DFT results

HISS+SOC run on TaNb2VC2 in P3m1, No. 156, (11-20) face, 9.2 Å thin film finished: WF = 3.3 eV
r2SCAN meta-GGA run on TiMnAl2 in P4/mmm, Cu substituting for Mn, 1 in 8 finished: near-Fermi-level density of states (DOS, window half-width ≈ 0.4 eV) = 0.628 states/eV per atom, spin polarization near EF = -22.49 %, total magnetic moment per cell = 21.38 μB, maximum local spin moment = 3.256 μB
DFT-LDA run on Ag2CuIn4 in C2/m, No. 12, (001) face, 10.8 Å thin film finished: WF = 4.3 eV
r2SCAN meta-GGA run on Ca2Rh3NiGa4 in P-4m2, No. 115, neutral Ga on the Rh site (Ga_Rh) (4-fold site), 30-atom host supercell, chemical potentials taken from the elemental phases finished: ΔEf = 1.3 eV